DFT results

r2SCAN predicts that BaCoCm2S5 (I4/mcm) has an effective mass of holes in the a–b plane of 0.76 mₑ and a hole effective mass along the c axis of 1.3 mₑ. r2SCAN+U shifted to the HSE06 gap predicts that Ca2HfMoO6 (#14) has a long-wavelength refractive index of 2.17, a high-frequency dielectric constant of 4.71, a 589 nm refractive index of 2.25, a birefringence Δn at long wavelengths of 0.063, a Δn at 589 nm of 0.030 and a direct optical absorption onset E_onset at 1 μm⁻¹ of 1.91 eV. r2SCAN+rVV10 gives TaNi2TeSe (#62) a ħω_p (intraband, unscreened) of 2.83 eV, a minimum Drude plasma frequency over polarization directions of 0.59 eV, a lowest plasmon energy of 19.54 eV, a fraction of incident sunlight absorbed by an opaque specimen of 54 %, a visible light transmission (VLT) through a 10 nm film of 31 % and a spectral width of the indefinite-permittivity range of 0.13 eV. r2SCAN+rVV10 gives Rb2Ac2PaSe6 (#12) a spacing between the uppermost valence band and the next one of like spin of 1.74 eV and an absolute VBM↑–VBM↓ separation of 1.78 eV. r2SCAN+U+rVV10 predicts that CrOBr2 (#71) has an E_f of -1.1 eV/atom. r2SCAN+U gives LiAg3Mn2O6 (#12) an electron DOS effective mass of 1.3 mₑ, an effective conduction band density of states (300 K) of 3.6e+19 cm^-3, a spacing of the two lowest conduction bands in the spin channel of the CBM of 0.63 eV, a hole effective mass mp* of 1.2 mₑ, a hole DOS mass mdh of 4.2 mₑ and an effective density of states in the valence band at room temperature of 2.1e+20 cm^-3. r2SCAN+U gives GaPuF6 (#225) a computed band-gap energy of 2.2 eV. r2SCAN predicts that Zr12PtIn3 (#123) has a real permittivity ε′ at 633 nm of -6.8 and an imaginary part of the dielectric function at 633 nm of 20. r2SCAN gives Mg2PaNpO8 (#65) a shortest Np–O distance of 1.91 angstrom, a shortest Pa–O distance of 2.02 angstrom and a shortest Mg–O distance of 2.03 angstrom. r2SCAN predicts that CuSn(PO4)2 (#11) has a 11 component of the elastic stiffness tensor in Voigt notation of 91.3 GPa, a 12 component of the elastic stiffness tensor in Voigt notation of -3.8 GPa, a 13 component of the elastic stiffness tensor in Voigt notation of 20.6 GPa, a 22 component of the elastic stiffness tensor in Voigt notation of 165 GPa, a 23 component of the elastic stiffness tensor in Voigt notation of -19.6 GPa and a 33 component of the elastic stiffness tensor in Voigt notation of 98.4 GPa. r2SCAN+rVV10 gives RbLaHgSe3 (#63) a VB1–VB2 splitting of 0.00 eV. r2SCAN+rVV10 gives C4H12Cl2PdS2 (#14) an E_f of -0.3 eV/atom.